Within DFT (r2SCAN), Pd15In4Bi (P4/mmm) is found to have a plasma frequency of 3.40 eV, a rms Fermi velocity of 3.30 ×10⁵ m/s, a resistivity times mean free path of 17.3 ×10⁻¹⁶ Ω m², a lowest plasma frequency of 2.79 eV, a highest plasma frequency of 3.67 eV and a resistivity times mean free path along best axis of 15.0 ×10⁻¹⁶ Ω m².